[DFT (LDA)] 1L SnS2 on 1L ZrS2 in parallel orientation with AbC BcA registry, sites lettered from the bottom, anions in capitals, strained to a common lattice (remark: not checked against measurements): energy relative to AbC AbC stacking = 26.80 meV per unit cell, interlayer spacing between the facing atomic planes = 2.903 Å, electrostatic potential step (vacuum above minus below) = -86.7 mV, interlayer shear mode of rigid layers = 13.9 cm-1, interlayer breathing mode of rigid layers = 36.9 cm-1
[r2SCAN+rVV10] parallel HfSe2 homobilayer with the stacking sequence AbC BcA, sites lettered from the bottom, anions in capitals (remark: not checked against measurements): energy relative to AbC AbC stacking = 23.75 meV per unit cell
[HSE06-D3(BJ) on r2SCAN+rVV10 geometries] parallel HfS2 homobilayer with the stacking sequence AbC BcA, sites lettered from the bottom, anions in capitals (remark: not checked against measurements; sensitive to the layer spacing, which this method didn't relax): energy relative to AbC AbC stacking = 30.28 meV per unit cell
[r2SCAN+rVV10] parallel bilayer of HfSe2 on ZrSe2 with its upper layer shifted 1/6 of the cell's long diagonal from AbC CaB stacking, sites lettered from the bottom, anions in capitals, strained to a common lattice, AbC AbC is at 1/3 (remark: not checked against measurements): energy relative to AbC AbC stacking = 53.95 meV per unit cell, interlayer spacing between the facing atomic planes = 3.463 Å, electrostatic potential step (vacuum above minus below) = 36.3 mV
[DFT (LDA)] parallel bilayer of PtSe2 on HfSe2 midway between AbC AbC and AbC BcA stacking, sites lettered from the bottom, anions in capitals, strained to a common lattice (remark: not checked against measurements): energy relative to AbC AbC stacking = 46.22 meV per unit cell, interlayer spacing between the facing atomic planes = 2.990 Å, electrostatic potential step (vacuum above minus below) = 4.0 mV
[optB86b-vdW] parallel ZrSe2 homobilayer with the stacking sequence AbC BcA, sites lettered from the bottom, anions in capitals (remark: not checked against measurements; sensitive to the choice of valence shells): energy relative to AbC AbC stacking = 38.26 meV per unit cell, interlayer spacing between the facing atomic planes = 3.164 Å
[r2SCAN+rVV10] parallel bilayer of SnSe2 on ZrSe2 with its upper layer shifted 5/12 of the cell's long diagonal from AbC CaB stacking, sites lettered from the bottom, anions in capitals, strained to a common lattice, AbC AbC is at 1/3 (remark: not checked against measurements): energy relative to AbC AbC stacking = 11.19 meV per unit cell, interlayer spacing between the facing atomic planes = 3.166 Å, electrostatic potential step (vacuum above minus below) = 1.9 mV